Simulation summary

Ba2SrPbO5 (space group P-42m, no. 111) by r²SCAN (remark: doubtful: the cell and its end members may not have kept one structure) → Ba3PbO5–Sr3PbO5 mixing energy (P-43m endmembers as reference) 1.113 meV per atom
BaSr2PbO5 (space group P-42m, no. 111) by B3LYP (remark: doubtful: it includes the strain energy of another functional's geometry) → Ba3PbO5–Sr3PbO5 mixing energy (P-43m endmembers as reference) 6.629 meV per atom